| compound | symmetry | method | result |
|---|---|---|---|
| AlSiP | P3m1, No. 156 | r²SCAN shifted to the HSE06 gap | n∞ 2.94; high-frequency relative permittivity 8.65; real part of the complex refractive index at 589 nm 3.22; Δn(λ → ∞) 0.024; refractive-index anisotropy at 589 nm 0.006; direct absorption edge (α = 1 μm⁻¹) 2.69 eV |
| C20S2F14 | C2/m, No. 12 | r²SCAN+rVV10 shifted to the HSE06 gap | n∞ 1.91; high-frequency relative permittivity 3.64; real part of the complex refractive index at 589 nm 2.04; Δn(λ → ∞) 0.679; refractive-index anisotropy at 589 nm 0.857; direct absorption edge (α = 1 μm⁻¹) 2.71 eV |
| CsCu2AuS2 | C2/m, No. 12 | r²SCAN+rVV10 shifted to the HSE06 gap | n∞ 2.30; high-frequency relative permittivity 5.28; real part of the complex refractive index at 589 nm 2.51; Δn(λ → ∞) 0.377; refractive-index anisotropy at 589 nm 0.572; direct absorption edge (α = 1 μm⁻¹) 2.86 eV |
| RbGdZnTe3 | Cmcm, No. 63 | r²SCAN+rVV10 shifted to the HSE06 gap | n∞ 2.57; high-frequency relative permittivity 6.58; real part of the complex refractive index at 589 nm 2.89; Δn(λ → ∞) 0.170; refractive-index anisotropy at 589 nm 0.324; direct absorption edge (α = 1 μm⁻¹) 2.31 eV |
| HoTmAg2Te4 | Cmm2, No. 35 | r²SCAN+rVV10 shifted to the HSE06 gap | n∞ 3.09; high-frequency relative permittivity 9.52; real part of the complex refractive index at 589 nm 3.74; Δn(λ → ∞) 0.088; refractive-index anisotropy at 589 nm 0.066; direct absorption edge (α = 1 μm⁻¹) 1.93 eV |
| Na2Cd2TeO6 | C2/m, No. 12 | r²SCAN shifted to the HSE06 gap | n∞ 1.81; high-frequency relative permittivity 3.29; real part of the complex refractive index at 589 nm 1.85; Δn(λ → ∞) 0.084; refractive-index anisotropy at 589 nm 0.092; Abbe no. 31 |
| InNb4Te4Se4 | R3m, No. 160 | r²SCAN+rVV10 shifted to the HSE06 gap | n∞ 3.63; high-frequency relative permittivity 13.2; real part of the complex refractive index at 589 nm 3.21; Δn(λ → ∞) 0.128; refractive-index anisotropy at 589 nm 0.352; direct absorption edge (α = 1 μm⁻¹) 1.07 eV |
| BaZnCoF6 | C2/c, No. 15 | r²SCAN+U shifted to the HSE06 gap | n∞ 1.48; high-frequency relative permittivity 2.20; real part of the complex refractive index at 589 nm 1.49; Δn(λ → ∞) 0.003; refractive-index anisotropy at 589 nm 0.003; Abbe no. 80 |